1. β-Si₃N₄(0001) with surface densities of 6.0 NH₂/nm² and 6.0 NH/nm², etch step F2(g) → 2 F (near the surface, with no covalent bond to it), with none of the surface's bonds parted (the first reaction of F2 near the Si-N back bond of (*N)2SiF2; once the site has reacted with 1 HF; the site also has a dative bond to *NH2), lateral cell area of 1.50 nm²: HSE06-D3(BJ)//r2SCAN+rVV10 (remark: not checked against measurements; its electronic state is in doubt) energy change from the separated reactants to the product -0.62 eV
2. bare Ru(0001) slab, reaction EtSH → C2H5S* + H* (by C-H scission; EtSH = ethanethiol), lateral cell area: 1.01 nm²: r2SCAN+rVV10 transition-state Bader charge of the reacting C atom -0.21 e, transition-state Bader charge of the reacting H atom -0.01 e
3. Al(CH₃)₃ on Mo(321): rev-vdW-DF2 (remark: this method missed its lab check on binding energies; some starts fell apart, so it may be short-lived) Gibbs adsorption energy within the harmonic approximation at 200 °C and 10 Pa -1.10 eV, Gibbs adsorption energy within the harmonic approximation at 300 °C and 10 Pa -0.82 eV, Gibbs adsorption energy within the harmonic approximation at 400 °C and 10 Pa -0.54 eV
4. gas-phase reaction SeH(OEt) → SeH(OH) + C2H4: transition-state theory on CCSD(T)//PBE0-D3(BJ) (remark: not checked against measurements) log10 of the high-pressure-limit rate constant in s⁻¹ at 200 °C -14.0, log10 of the high-pressure-limit rate constant in s⁻¹ at 300 °C -9.2, log10 of the high-pressure-limit rate constant in s⁻¹ at 400 °C -5.7
5. hydrogen-passivated Si₀.₅Ge₀.₅(100)-2×1 surface (one H on each dimer atom), C atom (in C9H24HfN3; bonded to 3 H and N; one of 3 alike) of the adsorbed product of the step Si-H* + Hf(NEtMe)4 → Si-Hf(NEtMe)3* + HNEtMe, θ = 0.82 nm⁻²: HSE06 ΔSCF on r2SCAN+rVV10 geometries (remark: its lab check passed, but had no case like this; one random arrangement of the alloy; the product may have lower forms) C 1s BE (vs. E_vac of the adsorbate-free surface, one-point calibration to experiment) 290.30 eV
6. elementary step CCH₂CH₂CH(O)CHC* + O* → CCHCH₂CH(O)CHC* + OH* on W(110): harmonic transition-state theory on rev-vdW-DF2 (remark: this method missed its lab check on barriers) lg(kf/s⁻¹) at 200 °C, site-normalised, unit coverages -1.4, lg(kf/s⁻¹) at 300 °C, site-normalised, unit coverages 1.1, lg(kf/s⁻¹) at 400 °C, site-normalised, unit coverages 2.9, lg(k_rev/s⁻¹) at 300 °C, site-normalised, unit coverages 9.7
7. process AgCl(NH₃)(g) + e⁻ → Ag(NH₃)(g) + Cl⁺(g) + 2e⁻: B2GP-PLYP-D3(BJ)//ωB97X-D3(BJ) (remark: not checked against measurements) thermochemical threshold at 0 K 17.04 eV
8. oxygen vacancy (V_O) in low-density amorphous InGaZnO₄ (ρ = 5.24 g/cm³), independent structural model 7 with 168 atoms: HSE06 + transition-state theory with r2SCAN prefactors (remark: a learned potential made the glass; not checked against measurements; corrected for the glass's own relaxation; a lower path may be missing) effective activation energy of defect diffusion, charge state +2, 100 to 400 °C 1.44 eV, log10 D0 (cm²/s), q = +2, 100–400 °C -0.1
9. diamond cubic Si, F–C defect pair (Fᵢ–C(Si)), charge -1, atom: Si with 1 F at 1.89 Å, 1 C at 2.07 Å and 3 Si at 2.42 to 2.46 Å, 1.9 Å from the defect: PBEsol ΔSCF on r2SCAN geometries (remark: such values missed their lab check; one k-point can split like atoms by about 0.3 eV; the frozen core may make Si's shifts 10 to 20% too large) ΔEB(Si 2p) relative to the perfect crystal 0.56 eV
10. a free-standing (100) film of 6 cation layers cut from monoclinic (P21/c) HfO2, with 1 HCl taken up on each face per 27 Å² cell: r2SCAN+rVV10 (remark: not checked against measurements; sensitive to the arrangement of H; the k-mesh can miss a band edge) electron affinity measured from the bulk EC to the mean of the two surface vacuum levels 4.16 eV
11. gas-phase reaction TiF4(NMe3) → TiF4 + NMe3: r2SCAN-D4//PBE0-D3(BJ) (remark: not checked against measurements) bond dissociation enthalpy at 298 K 91.7 kJ/mol
12. MgZn2-type BaNa₂, r2SCAN-relaxed structure: LAK + Boltzmann transport with a constant mean free path (remark: the same calculation in r2SCAN missed its lab check; a lower, magnetic state may exist) apparent carrier conc. n_Hall at 295 K (from magnitude of avg. RH) 0.707 ×10²² cm⁻³, Hall mobility μH at 295 K per nanometer of mean free path 2.34 cm²/(V s)
13. α-quartz SiO2(0001) with 9.7 geminal silanols per nm², etch step (*O)2Si(OH)2 + HCOOH(g) → (*O)Si(OCHO)(OH)2 + *OH (HCOOH breaking the Si-O back bond), 1.44 nm² cell: r2SCAN+rVV10 bond length d_Si–O in the product for the bond formed in the reaction 1.67 Å, bond length d_O–H in the product for the bond formed in the reaction 0.98 Å
14. one Pb atom on a free-standing trigonal-prismatic (1H) MoS₂ monolayer lacking one S atom in the upper face and the S atom directly beneath it: r2SCAN+rVV10 (remark: this method missed its lab check) binding energy at the most stable site, relative to the free atom (positive = bound) 3.05 eV, ΔETS for atom permeation, referenced to the gas-phase atom 1.49 eV, E_f at the lowest-energy site (μ_Pb = bulk Pb) 0.05 eV, energy of the penetration transition state referenced to bulk Pb 4.60 eV, energy relative to an adatom on the pristine sheet at its deepest site -1.94 eV, energy at the top of the pass-through path measured from the adatom state on the pristine monolayer 2.61 eV
15. one F atom replacing one O atom in amorphous Ga-Zn oxide (Ga:Zn atomic ratio 5:1), O site originally coordinated by three Ga atoms at 1.85, 1.85 and 1.89 Å: DD-PBE0 (remark: a learned potential made the glass; not checked against measurements; one site in one model; a lower form of another sort isn't counted) ΔE for filling V_O with ½F₂ (q = 0 → +1, EF = E_CBM, negative if favorable) -2.48 eV, ΔE for filling V_O with ½F₂ (q = +2 → +1, EF = E_CBM, negative if favorable) -3.83 eV
16. Σ51 (551)[1-10] symmetric tilt grain boundary in fluorite CoSi2: RPBE (remark: not checked against measurements; may include another fault beside the boundary; a lower structure may exist; may depend on the cell's size) interfacial work of separation 2.22 J/m²